First-principles data

Si–Si cleavage step in silicon wet etching by aqueous HF with H₃O⁺ (cluster model Si(SiH₃)₂F-SiH₃), associative mechanism, 3 additional explicit waters, preformed etchant complex at 1 mol/L; ωB97M-V/C-PCM//B3LYP-D4 (remark: this method missed its lab check); effective activation Gibbs energy at 25 °C (maximum rise above the lowest preceding minimum, reactants included) 152.7 kJ/mol; log10 of the per-bond transition state theory rate in s⁻¹ at 25 °C with 1 M preformed etchant complex -14.0
wurtzite GaN, F at the N position neighboring Zn at the Ga position (F(N)–Zn(Ga)), charge +1, Cs symmetry, atom: the defect's F, with 3 Ga and 1 Zn as neighbours; r2SCAN; on-site IFC along the stiffest principal axis (rest of the lattice fixed) 5.17 eV/Å²; on-site IFC (intermediate axis, other atoms fixed) 4.51 eV/Å²; on-site IFC (softest axis, other atoms fixed) 3.74 eV/Å²
wurtzite AlN, Y at the Al position neighboring Y at the Al position (Y(Al)–Y(Al)), charge -1, spin 1/2, about Cs symmetry, nucleus: N with 4 Al at 1.87 to 1.94 Å, 3.64 Å from the atom with the most spin; HSE06; ¹⁴N HFC principal value A_ii (lowest in magnitude) 20.4 MHz; ¹⁴N HFC principal value A_ii (second largest in magnitude) 20.5 MHz; principal ¹⁴N hyperfine coupling constant of largest magnitude 23.5 MHz; core-polarization contribution to the ¹⁴N isotropic hyperfine coupling constant -0.50 MHz
a-In–Ga–Zn–O with cation ratio In:Ga:Zn = 2:1:3, O atom (neighbours Ga at 1.88 Å (which has 5 O), In at 2.19 Å (6 O), In at 2.22 Å (6 O), In at 2.29 Å (6 O)), melt-quench model no. 5, without defects, 1 eV smearing, energy calibration from the experimental ZnO peak position; r2SCAN with a full core hole (remark: such values missed their lab check; a learned potential made the glass); oxygen K-edge photoabsorption onset (defined by σ reaching 0.25 Mb) 532.05 eV; E_centroid (O K-edge XAS, 528–548 eV) 538.58 eV; energy position of peak 1 of 2 in the O K-edge X-ray absorption near-edge structure 533.8 eV; position of the 2nd of 2 oxygen K-edge absorption peaks 539.6 eV
AlF₃/α-AlF₃(011̄2) with one AlF₃ unit added, ligand transfer F* + SiHCl(CH3)2 → Cl* + SiHF(CH3)2, which hands Cl to the added Al atom (originally bonded to 5 F), surface area of 1.92 nm² per cell; ωB97M-V//r2SCAN+rVV10 (remark: not checked against measurements); energy of the most stable bound configuration located relative to reactants at infinite separation -1.69 eV; ΔE (most strongly bound state found → separated products) 1.60 eV
near-interface Si dangling bond with one Ge and two Si back-bonds at SiO₂-covered Si₀.₅Ge₀.₅(001) strained to Si, 0.8 Å into the Si0.5Ge0.5 from interface 2, total charge 0, reaction: Si-H + NH3 → Si-NH2 + H2; HISS + transition-state theory with a kT/h prefactor (remark: one path at one site in one model; may include a change elsewhere in the stack; not checked against measurements); lg(k_f/s⁻¹), ZPE-corrected, at 125 °C 2.5; lg(k_f/s⁻¹), ZPE-corrected, at 400 °C 7.0; log10(k_rev/s⁻¹) with zero-point energy correction at 125 °C 0.4; log10(k_rev/s⁻¹) with zero-point energy correction at 400 °C 5.8
4H-SiC (P6₃mc, hexagonal), W at the C position (W(C)), 4H crystal, +2 charged defects at 1E20 cm^-3, W relaxes away from the C h-site, interstitial-like with an adjacent vacancy, no scattering by free electrons or holes; PBEsol (partly with r2SCAN force constants) + T-matrix and Boltzmann transport (remark: the same calculation in r2SCAN missed its lab check on dopants that give free carriers; the defect's scattering is probably a little low; from a small supercell, whose images affect the defect strongly); mean defect-induced phonon scattering rate at 2 THz 30 ns⁻¹; mean defect-induced phonon scattering rate at 3 THz 53 ns⁻¹; mean defect-induced phonon scattering rate at 4 THz 290 ns⁻¹; mean defect-induced phonon scattering rate at 6 THz 250 ns⁻¹; mean defect-induced phonon scattering rate at 8 THz 220 ns⁻¹; mean defect-induced phonon scattering rate at 12 THz 210 ns⁻¹
SiO₂/4H-SiC(11̄00), O atom (bonded to 2 Si at 1.60 to 1.61 Å with an angle of 155°; 5.3 Å from the defect's centre; 6.1 Å into the amorphous SiO2 from the other interface) at an O vacancy (charge +1; spin moment 1 μB; 4.6 Å into the amorphous SiO2 from the interface) in a stack; r2SCAN ΔSCF on HSE06 geometries (remark: atoms' shifts narrowly missed their lab check; one small model of the interface; the mean of any spin-split line; atoms move off their sites); O 1s BE shift (reference: mean peak position inside the amorphous SiO₂, defect absent) 0.20 eV